| compound | case | functional | remark | result |
|---|---|---|---|---|
| SiO2(101) (α-cristobalite) with a surface hydroxyl density of 4.9 nm⁻² in the form of single silanols | etch step (*O)3Si(OH) + HF(g) + HF(g) → (*O)3SiF + HF(g) + H2O(g) (HF replacing OH, with a second HF as the proton's relay), in-plane supercell area: 1.63 nm2 | r2SCAN+rVV10 | this method missed its lab check on barriers | forward activation barrier starting from the adsorbed reactant 0.73 eV; saddle-point energy relative to the separated reactants -0.45 eV; transition-state energy relative to the adsorbed products 1.32 eV; maximum energy climb along the path through desorption, from any state to a later one 1.42 eV |
| Si(001)-(2×1) with no spectator adsorbates around the reaction site | reaction In(CH3)2* → InCH3* + CH3* (decomposition of an adsorbed fragment; the group's CH3 moves to a surface Si atom that is three or more bonds from its site, and its In atom bonds to a surface Si atom that is two bonds from its site) at the two atoms of one dimer (Si-In(CH3)2 and Si-CH3), 2.36 nm² simulation cell | RPBE//r2SCAN+rVV10 | r2SCAN+rVV10 missed its lab check on barriers; the path was followed in a higher electronic state; the surface rearranged as it relaxed | E_a 0.24 eV; backward reaction barrier 1.50 eV |
| hydrogen-covered Si0.5Ge0.5 (001) surface with 2×1 periodicity, apart from the reaction site, with in-plane lattice constrained to silicon (ε = −2.0%) | reaction SiHCl3(g) → SiHCl2* + Cl* (dissociative adsorption) at the two atoms of one dimer (bare Ge and bare Ge), 2.36 nm² simulation cell | HSE06-D3(BJ)//r2SCAN+rVV10 with a ωB97M-V cluster correction | r2SCAN+rVV10 missed its lab check on barriers; one random arrangement of the alloy | surface reaction barrier from the adsorbed reactant, E_act 0.59 eV; ΔE_TS with reactants at infinite separation as reference 0.00 eV; backward reaction barrier 1.75 eV; E_a,overall (largest energy increase from any state to a later one) 0.59 eV |